Calculated properties

Cl$_{6}$IrNa (C2/c, No. 15) by r²SCAN+rVV10 → average spin moment per Ir atom including induced moments 2 μ_B
CaYPd5P2 (P4/mmm) by r2SCAN meta-GGA → ρ × λ (worst axis) 51.5 ×10⁻¹⁶ Ω m²